Simulation summary

IrPt (P4/nmm), (100) surface, 9.6 Å film
functional: r2SCAN+SOC
electronic density of states near the Fermi level (within about 0.2 eV): 1.264 states/eV per atom

L12 MnPd3 (Pm-3m), (111) surface, 6.7 Å film
functional: HSE06
remark: doubtful
electronic density of states near the Fermi level (within about 0.2 eV): 0.452 states/eV per atom
spin polarization near E_F: -20.05 %

InSe, (001) thin film, around 9 angstroms thick, outermost indium swapped out for gallium
functional: PBEsol
electronic density of states near the Fermi level (within about 0.2 eV): 0.410 states/eV per atom

rhombohedral AuSbSn2 (R-3m), (10-10) facet, t_film = 7.3 Å
functional: optB86b-vdW
remark: doubtful
electronic density of states near the Fermi level (within about 0.2 eV): 0.333 states/eV per atom